Calculated properties

Task: estimate the r²SCAN result for Li2TiF6 (P-31m) (+3.38% shear strain between [0001] and [1-100]).
Answer: E(ε) − E(0) 1.808 meV atom⁻¹ and shear stress τ 1.705 GPa